Q: What does BEEF-vdW on rescaled rev-vdW-DF2 geometries give for the inward B diffusion step at the Al$_{3}$Sc(111) surface terminated by Al and Sc (B coverage 1.1 × 10¹⁴ cm⁻², on-surface → subsurface (to 2.15 Å depth), lowest-energy site for each) (remark: not checked against measurements)?
A: The overall energy barrier without zero-point correction is 0.74 eV.

Task: estimate the binary-encounter-Bethe (BEB) theory on Hartree-Fock orbitals with an ωB97M-V threshold result for gaseous Mg(allyl) (name: (allyl)magnesium) (remark: not checked against measurements).
Answer: electron-impact ionisation rate coefficient for Maxwellian electrons at kT = 2 eV 1.7e-15 m³/s, electron-impact ionisation rate coefficient for Maxwellian electrons at kT = 3 eV 7.8e-15 m³/s, electron-impact ionisation rate coefficient for Maxwellian electrons at kT = 5 eV 3e-14 m³/s and electron-impact ionisation rate coefficient for Maxwellian electrons at kT = 10 eV 1.1e-13 m³/s

Q: What does r2SCAN give for an O atom (bonded to 1 In, 1 Ga and 2 Zn; 2.77 Å from the defect) at interstitial H (charge -1; as a hydroxyl; nearest metals Zn at 2.4 Å, Zn at 2.6 Å, In at 2.8 Å, Zn at 3.2 Å and In at 3.3 Å) in low-density amorphous InGaZnO$_{4}$ (5.53 g/cm³) (remark: such values missed their lab check; a learned potential made the glass; metals trap two of the electrons, and in HSE06 such forms are almost never as stable as charge +1; the sign means little, as η is near 1)?
A: The electric quadrupole coupling constant C_Q of the O-17 nucleus is -2.04 MHz and the EFG asymmetry parameter η is 0.94.

Task: estimate the ωB97M(2)//PBE0-D3(BJ) result for the gas-phase reaction Cu(hfac)2(SMe2) → Cu(hfac)2 + Me2S (hfac: hexafluoroacetylacetonato) (remark: this method missed its lab check).
Answer: bond strength as the dissociation enthalpy at T = 298 K 55.1 kJ/mol

Task: estimate the transition-state theory on rev-vdW-DF2//r2SCAN+rVV10 result for the reaction MoCl5 → MoCl4* + Cl* at a full inhibitor layer of bis(dimethylamino)dimethylsilane (bound by SiMe2(NMe2)2 + H* → SiC4H12N* + C2H7N; 1.7 per nm²), less one molecule per cell, on amorphous HfO$_{2}$ with 6.7 OH/nm² (surface cell area 1.19 nm², p = 10 Pa) (remark: not checked against measurements; from a constrained structure, not a true saddle; in the adsorbed product the ligand only bridges to the surface; its electronic state is in doubt; one patch of a glass that a learned potential made; the product can fall back, so it assumes a further step that takes 1 s; the top lies beyond the product, and no barrier on the way was located; with estimated vibrations).
Answer: log10(r$_{net}$ / s⁻¹) per site at 550 °C, competing reactions neglected -3.6

Task: estimate the ωB97M-V//ωB97X-D3(BJ) result for the gas-phase ion-pair formation e⁻ + TaCl(OEt) → Ta(OEt)⁺ + Cl⁻ + e⁻ (remark: not checked against measurements; a ground state's spin is unsure; spin-contaminated).
Answer: thermochemical threshold at 0 K 8.40 eV

Q: What does r2SCAN-D4//ωB97X-D3(BJ) give for ScCl → Sc + Cl (gas phase) (remark: not checked against measurements; a ground state's spin is unsure)?
A: The energy required to break the bond at T = 0 K is 4.95 eV.

Task: estimate the RPBE result for a Nb$_\text{Co}$ center in hcp Co (remark: this method missed its lab check).
Answer: trace of the relaxation volume tensor 6.0 Å³, dE_f/dε for biaxial strain in the (001) plane, tension positive -107 meV/% and strain coefficient of the formation energy for uniaxial stress along [100], tension positive -30 meV/%

Q: What does r2SCAN give for Mg at the coincidence interface of Cu(111) with N-terminated TiN(111) (one solute atom per 0.66 nm², matched at 4:3 surface cells, rotated by 30°, TiN strained by -2.4% and -2.4%) (remark: not checked against measurements; an idealized interface, with no sites tried inside the TiN; the two sides sheared, so it depends on the coverage)?
A: The free-surface segregation energy of a solute from a substitutional site in bulk Cu to the Cu fracture surface (negative if bound) is -0.59 eV.

Task: estimate the r2SCAN + Landauer transport result for P at the (11-24)[1-100] symmetric tilt grain boundary in hcp Ru (at interstitial sites, 1.55 atoms nm⁻² of solute) (remark: this method missed its lab check on pure metals' clean boundaries; may not be converged).
Answer: segregation-induced change in GB specific resistance -0.071 fΩ m², specific resistance 0.672 fΩ m², mean electron reflection probability 54.2 % and Landauer conductance divided by cross-sectional area 0.8071 ×10¹⁵ S/m²

Task: estimate the r2SCAN+rVV10//rev-vdW-DF2 result for Al(CH3CH(CH2)CH3)3 adsorbed on Al-terminated γ-TiAl(110) (remark: the same calculation in rev-vdW-DF2 missed its lab check on binding energies; some starts fell apart, so it may be short-lived; the slab's lower magnetic state isn't used).
Answer: harmonic Gibbs free energy of adsorption at 10 Pa and 200 °C 0.27 eV, harmonic Gibbs free energy of adsorption at 10 Pa and 300 °C 0.58 eV and harmonic Gibbs free energy of adsorption at 10 Pa and 400 °C 0.89 eV

Task: estimate the RPBE//rev-vdW-DF2 result for C$_{2}$H$_{2}$* + O* → CHC* + OH* on Mo(111).
Answer: E$_{TS}$ − E$_{IS}$, with the reactants adsorbed separately as the initial state 1.09 eV

Task: estimate the PBE0-D3(BJ)/SMD//B3LYP-D4 result for Si-Si bond cleavage in Si(OH)$_{3}$-SiH$_{2}$OH (a cluster model of silicon) by HF$_{2}$⁻ in aqueous solution (1 M etchant, 3 more waters treated explicitly, associative channel) (remark: this method missed its lab check).
Answer: Gibbs free energy of the reactant complex relative to the separated reactants at 25 °C -2.1 kJ/mol, relative Gibbs energy of TS1 (Si-F bond forming and H transfer, 25 °C, separated reactants taken as zero) 37.8 kJ/mol, Gibbs free energy of the first intermediate (adduct) relative to the separated reactants at 25 °C 28.0 kJ/mol, relative Gibbs energy of TS2 (Si-Si cleavage, 25 °C, separated reactants = 0) 65.6 kJ/mol, Gibbs free energy of the second intermediate (bond cleaved, new group on the central atom) relative to the separated reactants at 25 °C 37.1 kJ/mol and ΔG(separated reactants → TS3) at 25 °C with 2 H transfers in TS3 39.5 kJ/mol

Q: What does B3LYP-D4/C-PCM give for the sixth transition state in the aqueous cleavage of the Si-N bond of Si(NH2)2(OH)-NHSiH3 (a cluster model of silicon nitride) by H2F3⁻ (3 further explicit waters, etchant at 1 mol/L, associative path; at this point: Si-N breaks)?
A: The Si–N(leaving group) distance is 2.657 Å and the magnitude of the unstable-mode frequency is 114 cm-1.

Task: estimate the r2SCAN+rVV10 result for lanthanum-doped wurtzite Al$_{0.67}$Sc$_{0.33}$N (8.33% of cation sites) ((0001) film, -1% biaxial strain, one Al$_{28}$Sc$_{16}$La$_{4}$N$_{48}$ SQS) (remark: not checked against measurements).
Answer: unit-cell edge length a 3.296 Å and unit-cell parameter c 5.155 Å

Q: What does r2SCAN-D4//ωB97X-D3(BJ) give for the gas-phase conversion of NbF$_{5}$ to Nb(SiH$_{3}$)F$_{4}$ via silylation by SiH$_{4}$ with release of HF (remark: not checked against measurements)?
A: The enthalpy change of the reaction at 298 K is 170.1 kJ/mol.